DFT results

## HfO2 (Pca21), Zr on Hf's site next to interstitial O, charge -1, spin 1/2, about C1 symmetry, nucleus: Hf with 8 O at 2.02 to 2.88 Å, 2.88 Å from the atom with the most spin
PBEsol on HSE06 geometries results
remark: this charge is never the stable one; the electron may be partly the host's own; the isotropic part lacks core polarization
A_iso(¹⁷⁷Hf): -4.10 MHz
¹⁷⁷Hf anisotropic hyperfine parameter b (A∥ = a + 2b): -0.24 MHz

## ordered Hf0.5Zr0.5O2 (Pc, No. 7), Ga on the Hf site adjacent to Ta on the Hf site, polar orthorhombic phase, Hf and Zr in alternate (001) planes, charge -1, spin 1/2, about C1 symmetry, nucleus: Hf with 7 O at 2.04 to 2.26 Å, 3.77 Å from the atom with the most spin
r2SCAN on HSE06 geometries results
remark: hardly checked against measurements for such a metal; the isotropic part lacks core polarization
A_iso(¹⁷⁷Hf): 2.38 MHz
¹⁷⁷Hf anisotropic hyperfine parameter b (A∥ = a + 2b): 0.42 MHz